At the r²SCAN+rVV10 level, Mn2SbBr (space group R-3m) shows a calculated band gap of 1.0 eV.

At the r²SCAN level, MnFe2H (space group Cm) shows an average volume per atom of 10 A^3/atom.

According to r²SCAN, RbPdH2 (space group P4/mmm) has a net magnetization of 0.0 Bohr magnetons per atom.

At the r²SCAN+D4 level, NbS2F2 (space group P-1) (temperature: 300) shows a lattice thermal conductivity along the most conductive direction at 300 K (dispersion-corrected r2SCAN) of 23.2 W/(m·K), a lattice thermal conductivity anisotropy κ_max/κ_min at 300 K (dispersion-corrected r2SCAN) of 12.1, an average LTC at 300 K excluding isotope scattering, from r2SCAN Boltzmann transport calculations of 13.40 W/(m·K), an average frequency-normalised phonon broadening at 300 K from r2SCAN including dispersion interactions of 1.2 %, a four-phonon contribution to the total scattering rate of heat-carrying phonons at 300 K (BTE, r2SCAN) of 5 % and a phonon mean free path at 50% cumulative lattice thermal conductivity at 300 K (BTE, r2SCAN) of 76.1 nm.